formula & case & theory & remark & result \\
\hline
gas-phase oxidative addition IrCp + CH4 → IrH(CH3)Cp & - & PBE0-D3(BJ)//ωB97X-D3(BJ) & the same calculation in ωB97M-V missed its lab check on transition metals' reaction enthalpies; strong spin-orbit coupling is left out & ΔH_rxn at 298 K -211.3 kJ mol⁻¹ \\
the gas-phase abstraction WO2Cl2 + SiCl3 → WO2Cl + SiCl4 & - & r2SCAN-D4//ωB97X-D3(BJ) & the same calculation in ωB97M-V missed its lab check on transition metals' reaction enthalpies; strong spin-orbit coupling is left out & ΔH_rxn at 298 K 10.5 kJ mol⁻¹ \\
protolytic elimination of HBr from SiBr₄ + CH₃SH to form SiBr₃SCH₃ in the gas phase & - & CCSD(T)//ωB97X-D3(BJ) & - & ΔH_rxn at 298 K 12.9 kJ mol⁻¹ \\
the gas-phase abstraction Nb(CH3O)5 + O → Nb(CH3O)4(HCHO) + OH & - & PW6B95-D3(BJ)//ωB97X-D3(BJ) & the same calculation in ωB97M-V missed its lab check on transition metals' reaction enthalpies & ΔH_rxn at 298 K -47.6 kJ mol⁻¹ \\
formation of Mo(SiH₂I)I₃ from MoI₄ and SiH₂ via gas-phase insertion & - & PW6B95-D3(BJ)//ωB97X-D3(BJ) & the same calculation in ωB97M-V missed its lab check on transition metals' reaction enthalpies; the bond is only partly broken in the product & ΔH_rxn at 298 K -217.0 kJ mol⁻¹ \\
gas-phase silyl group transfer between ZrCl₄ and Si₂Cl₆ producing Zr(SiCl₃)Cl₃ and SiCl₄ & - & PBE0-D3(BJ)//ωB97X-D3(BJ) & not checked against measurements; an atom bridges the metal and another atom in the product & ΔH_rxn at 298 K 100.5 kJ mol⁻¹ \\
protolytic elimination of HCl from Ti(NH₂)₂Cl₂ + NH₃ to form Ti(NH₂)₃Cl in the gas phase & - & ωB97M-V//ωB97X-D3(BJ) & this method missed its lab check on transition metals' reaction enthalpies & ΔH_rxn at 298 K 75.5 kJ mol⁻¹; Gibbs free energy of reaction at 100 °C and 1 bar 79.0 kJ mol⁻¹; Gibbs free energy of reaction at 200 °C and 1 bar 79.5 kJ mol⁻¹; Gibbs free energy of reaction at 300 °C and 1 bar 79.6 kJ mol⁻¹; Gibbs free energy of reaction at 400 °C and 1 bar 79.5 kJ mol⁻¹ \\
the gas-phase oxygen transfer Rh(EtCp) + N2O → RhO(EtCp) + N2 & - & r2SCAN-D4//ωB97X-D3(BJ) & the same calculation in ωB97M-V missed its lab check on transition metals' reaction enthalpies & ΔH_rxn at 298 K -291.0 kJ mol⁻¹ \\
the gas-phase silylation MoF5 + SiHCl3 → Mo(SiCl3)F4 + HF & - & r2SCAN-D4//ωB97X-D3(BJ) & not checked against measurements & ΔH_rxn at 298 K 87.8 kJ mol⁻¹ \\
bimolecular gas-phase exchange NbHCl₄ + AlH₃ → NbH₂Cl₃ + AlH₂Cl & - & r2SCAN-D4//ωB97X-D3(BJ) & not checked against measurements & ΔH_rxn at 298 K -23.1 kJ mol⁻¹ \\
the gas-phase abstraction Mo(PhMe)2 + CH3 → Mo(cyclo[C(CH2)CHCHCHCHCH])(PhMe) + CH4 & - & PBE0-D3(BJ)//ωB97X-D3(BJ) & the same calculation in ωB97M-V missed its lab check on transition metals' reaction enthalpies & ΔH_rxn at 298 K -70.9 kJ mol⁻¹ \\
gas-phase protolysis Rh(EtCp)(CO)2 + CH₃CH₂OH → Rh(CH₃CH₂O)(CO)₂ + EtCpH & EtCpH: 1-ethylcyclopentadiene & r2SCAN-D4//ωB97X-D3(BJ) & the same calculation in ωB97M-V missed its lab check on transition metals' reaction enthalpies & ΔH_rxn at 298 K 139.8 kJ mol⁻¹ \\
gas-phase abstraction Ni(N,N,N',N'-tetramethylethylenediamine)Cl₂ + O → Ni(CH₃N(CH₂)CH₂CH₂N(CH₃)CH₃)Cl₂ + OH & tmeda: tetramethylethylenediamine & PW6B95-D3(BJ)//ωB97X-D3(BJ) & the same calculation in ωB97M-V missed its lab check on transition metals' reaction enthalpies; spin-contaminated & ΔH_rxn at 298 K -91.0 kJ mol⁻¹ \\
protolysis of Nb(N(CH₃)₂)5 by HI in the gas phase, giving Nb(N(CH₃)₂)4I and HN(CH₃)₂ & - & ωB97M-V//ωB97X-D3(BJ) & this method missed its lab check on transition metals' reaction enthalpies & ΔH_rxn at 298 K -100.1 kJ mol⁻¹; Gibbs free energy of reaction at 100 °C and 1 bar -118.6 kJ mol⁻¹; Gibbs free energy of reaction at 200 °C and 1 bar -122.4 kJ mol⁻¹; Gibbs free energy of reaction at 300 °C and 1 bar -125.9 kJ mol⁻¹; Gibbs free energy of reaction at 400 °C and 1 bar -129.0 kJ mol⁻¹ \\
oxidative addition reaction IrH(PF₃)₃ + HCl → IrH₂Cl(PF₃)₃ in the gas phase & - & PBE0-D3(BJ)//ωB97X-D3(BJ) & the same calculation in ωB97M-V missed its lab check on transition metals' reaction enthalpies & ΔH_rxn at 298 K -114.8 kJ mol⁻¹ \\
bimolecular gas-phase exchange MoH₃Cl + AlH₃ → MoH₄ + AlH₂Cl & - & r2SCAN-D4//ωB97X-D3(BJ) & not checked against measurements & ΔH_rxn at 298 K -5.3 kJ mol⁻¹ \\
addition MoO₂Cl₂(g) + H₂S(g) → MoO(OH)(SH)Cl₂(g) & - & ωB97M-V//ωB97X-D3(BJ) & not checked against measurements & ΔH_rxn at 298 K 23.8 kJ mol⁻¹; Gibbs free energy of reaction at 100 °C and 1 bar 79.6 kJ mol⁻¹; Gibbs free energy of reaction at 200 °C and 1 bar 94.5 kJ mol⁻¹; Gibbs free energy of reaction at 300 °C and 1 bar 109.1 kJ mol⁻¹; Gibbs free energy of reaction at 400 °C and 1 bar 123.4 kJ mol⁻¹ \\
gas-phase CpH elimination InCp + HBr → InBr + HCp & - & CCSD(T)//ωB97X-D3(BJ) & - & ΔH_rxn at 298 K -32.3 kJ mol⁻¹ \\
protolytic elimination of HCl from GeCl₄ + H₂O₂ to form GeCl₃OOH in the gas phase & - & r2SCAN-D4//ωB97X-D3(BJ) & - & ΔH_rxn at 298 K 24.4 kJ mol⁻¹ \\
bimolecular gas-phase exchange MoOCl₃ + Al(C₂H₅)₃ → MoO(C₂H₅)Cl₂ + Al(C₂H₅)₂Cl & - & ωB97M-V//ωB97X-D3(BJ) & not checked against measurements & ΔH_rxn at 298 K -100.6 kJ mol⁻¹; Gibbs free energy of reaction at 100 °C and 1 bar -100.0 kJ mol⁻¹; Gibbs free energy of reaction at 200 °C and 1 bar -100.4 kJ mol⁻¹; Gibbs free energy of reaction at 300 °C and 1 bar -100.9 kJ mol⁻¹; Gibbs free energy of reaction at 400 °C and 1 bar -101.4 kJ mol⁻¹ \\
the gas-phase ligand exchange BCl(CH2CH3)2 + Zn(C2H5)2 → B(CH2CH3)3 + Zn(C2H5)Cl & - & ωB97M-V//ωB97X-D3(BJ) & not checked against measurements & ΔH_rxn at 298 K -73.7 kJ mol⁻¹; Gibbs free energy of reaction at 100 °C and 1 bar -66.1 kJ mol⁻¹; Gibbs free energy of reaction at 200 °C and 1 bar -64.2 kJ mol⁻¹; Gibbs free energy of reaction at 300 °C and 1 bar -62.2 kJ mol⁻¹; Gibbs free energy of reaction at 400 °C and 1 bar -60.2 kJ mol⁻¹ \\
gas-phase reaction Ru(acac)2(CO) + cyclo[NHSiH2NHSiH2] → RuH(cyclo[NSiH2NHSiH2])(acac)2(CO) & second reactant: a molecular model of a silazane ring of two Si; surface modeled: silicon nitride; acac: acetylacetonate & ωB97M-V//ωB97X-D3(BJ) & not checked against measurements; the pair has a much lower bound form, so the molecule may stay on the site instead; the product's new H bridges the metal and a ligand's carbon; a structure keeps a stray imaginary mode; a species has a lower, rearranged form; the path may end in a higher isomer of the product & ΔH_rxn at 298 K 93.4 kJ mol⁻¹; Gibbs free energy of reaction at 100 °C and 1 bar 165.7 kJ mol⁻¹; Gibbs free energy of reaction at 200 °C and 1 bar 185.8 kJ mol⁻¹; Gibbs free energy of reaction at 300 °C and 1 bar 205.9 kJ mol⁻¹; Gibbs free energy of reaction at 400 °C and 1 bar 225.8 kJ mol⁻¹ \\
protolytic elimination of HCl from WH₂Cl₃ + H₂ to form WH₃Cl₂ in the gas phase & - & CCSD(T)//ωB97X-D3(BJ) & the same calculation in ωB97M-V missed its lab check on transition metals' reaction enthalpies; a structure keeps a stray imaginary mode; strong spin-orbit coupling is left out & ΔH_rxn at 298 K 92.6 kJ mol⁻¹ \\
protolytic elimination of HI from TiI₄ + CH₃SH to form Ti(CH₃S)I₃ in the gas phase & - & ωB97M-V//ωB97X-D3(BJ) & this method missed its lab check on transition metals' reaction enthalpies & ΔH_rxn at 298 K 30.8 kJ mol⁻¹; Gibbs free energy of reaction at 100 °C and 1 bar 29.3 kJ mol⁻¹; Gibbs free energy of reaction at 200 °C and 1 bar 29.0 kJ mol⁻¹; Gibbs free energy of reaction at 300 °C and 1 bar 28.6 kJ mol⁻¹; Gibbs free energy of reaction at 400 °C and 1 bar 28.1 kJ mol⁻¹ \\
protolytic elimination of HCl from GeCl₂(OH)₂ + H₂O to form GeCl(OH)₃ in the gas phase & - & r2SCAN-D4//ωB97X-D3(BJ) & - & ΔH_rxn at 298 K 25.4 kJ mol⁻¹ \\
gas-phase ligand exchange Cu(P(CH3)3)(acac) + SiH3N(CH3)2 → Cu(N(CH3)2)(P(CH3)3) + SiH3OC(CH3)(CHC(CH3)(O)) & acac: acetylacetonate & ωB97M-V//ωB97X-D3(BJ) & not checked against measurements & ΔH_rxn at 298 K 119.8 kJ mol⁻¹; Gibbs free energy of reaction at 100 °C and 1 bar 117.9 kJ mol⁻¹; Gibbs free energy of reaction at 200 °C and 1 bar 117.6 kJ mol⁻¹; Gibbs free energy of reaction at 300 °C and 1 bar 117.4 kJ mol⁻¹; Gibbs free energy of reaction at 400 °C and 1 bar 117.2 kJ mol⁻¹ \\
gas-phase ligand exchange Co(Me-amd)2 + Zn(C2H5)2 → Co(Me-amd)(C2H5) + Zn(Me-amd)(C2H5) & Me-amd: N,N'-dimethylacetamidinate & r2SCAN-D4//ωB97X-D3(BJ) & not checked against measurements; a ground state's spin is unsure & ΔH_rxn at 298 K 55.6 kJ mol⁻¹ \\
gas-phase protolysis Ni(CH2CHCH2)Cp + CH3CH2OH → Ni(CH2CHCH2)(CH3CH2O) + CpH & - & CCSD(T)//ωB97X-D3(BJ) & the same calculation in ωB97M-V missed its lab check on transition metals' reaction enthalpies; a large T1 diagnostic & ΔH_rxn at 298 K 142.9 kJ mol⁻¹ \\
protolytic elimination of CH₄ from PtH(CH₃)(CO)₂ + H₂ to form PtH₂(CO)₂ in the gas phase & - & PBE0-D3(BJ)//ωB97X-D3(BJ) & the same calculation in ωB97M-V missed its lab check on transition metals' reaction enthalpies & ΔH_rxn at 298 K -66.4 kJ mol⁻¹ \\
protolytic elimination of HCl from MoHCl₃ + H₂ to form MoH₂Cl₂ in the gas phase & - & CCSD(T)//ωB97X-D3(BJ) & the same calculation in ωB97M-V missed its lab check on transition metals' reaction enthalpies & ΔH_rxn at 298 K 133.4 kJ mol⁻¹ \\
gas-phase reaction Pt(CH₃)₂(cod) + SiH₂Cl₂ → Pt(SiHCl₂)(CH₃)(cod) + CH₄ & cod: 1,5-cyclooctadiene & PW6B95-D3(BJ)//ωB97X-D3(BJ) & not checked against measurements & ΔH_rxn at 298 K -134.0 kJ mol⁻¹ \\
gas-phase abstraction Ru(EtCp)(dmpd) + F → Ru(CH3C(CH2)CHC(CH2)CH2)(EtCp) + HF & dmpd: 2,4-dimethylpentadienyl & PBE0-D3(BJ)//ωB97X-D3(BJ) & the same calculation in ωB97M-V missed its lab check on transition metals' reaction enthalpies & ΔH_rxn at 298 K -162.1 kJ mol⁻¹ \\